- Cu2HfTe3 (space group C2/m), Cr on Hf's site: r2SCAN with HSE06 band edges (remark: further charges may be stable) number of unpaired electrons (q = -1) 3
- triclinic C<sub>16</sub>H<sub>34</sub>Cu<sub>2</sub>N<sub>8</sub>O<sub>2</sub>PtS<sub>4</sub> (space group No. 2): r2SCAN+rVV10 shortest H–O bond length 0.97 Å, shortest H–C bond length 1.09 Å, shortest N–C bond length 1.17 Å, shortest C–S bond length 1.66 Å, shortest Cu–O bond length 1.93 Å, shortest Pt–S bond length 2.33 Å